DFT results

We ran r2SCAN+rVV10 on the Mg_4 cluster on H-terminated 4H-SiC(0001) (one H per top-layer Si atom) (lowest total energy among the structures sampled, no cluster-surface reaction) (remark: this method missed its lab check; a larger cell may hold a lower, longer shape) and found that its island binding energy per atom with respect to well-separated adatoms (> 0 if bound) is 0.42 eV, its E$_{detach}$ (one atom to an isolated adatom) is 0.96 eV, its per-atom energy with the bulk metal as zero is 1.30 eV, its average energy per atom needed to remove all atoms of the cluster from the surface to vacuum as free atoms is 0.52 eV and its dissociation energy into adsorbed 2-atom and 2-atom clusters is 1.34 eV. We ran DFT (PBEsol) on Bi_6/InP(110) (clean surface) (lowest total energy among the structures sampled, no cluster-surface reaction) (remark: the same calculation in r2SCAN+rVV10 missed its lab check) and found that its island binding energy per atom with respect to well-separated adatoms (> 0 if bound) is 0.78 eV, its average energy per atom needed to remove all atoms of the cluster from the surface to vacuum as free atoms is 2.92 eV, its dissociation energy into adsorbed 4-atom and 2-atom clusters is 0.92 eV and its dissociation energy into adsorbed 3-atom and 3-atom clusters is 1.74 eV.